Computed values

compound  theory  remark  activation energy relative to the separately adsorbed reactants [eV]
elementary step *Zn(C2H5) + *RhCl3 → *Zn(C2H5)Cl + *RhCl2 on the Rh(111) surface  optB88-vdW//rev-vdW-DF2  the same calculation in rev-vdW-DF2 missed its lab check; only an estimate, as no saddle converged; a reactant or product has no intact minimum  0.00